A (001) slab of C13H10CdFNO5 (P-1) (H-terminated, with CHF, 2 C and 2 C beneath) was studied in r2SCAN+rVV10, where its H surface-atom displacement along the outward normal, referenced to the slab center equals -0.03 Å. A (101) slab of BaAgSF (P4/nmm) (Ba-terminated, with AgF beneath) was studied in DFT-r2SCAN, where its Ba surface-atom displacement along the outward normal, referenced to the slab center equals -0.17 Å. The (10-1) surface of H-LaBO3 (P21/m) (ending in 2 O over B) was studied in DFT-r2SCAN, where its O surface-atom displacement along the outward normal, referenced to the slab center equals -0.18 Å. Within DFT-r2SCAN, a (100) slab of tau-Ni20AlB14 (B-terminated, with 4 B beneath) is found to have a B surface-atom displacement along the outward normal, referenced to the slab center of -0.52 Å.